DFT results

revTPSS gives a sheet of SbSe2 [C2/m] (2 layers) an electron affinity of 4.1 eV.